Simulation summary

YRu2Zn2C (space group P4/mmm); BLYP (remark: doubtful: it includes the strain energy of another functional's geometry); formation energy per atom: -0.29 eV atom⁻¹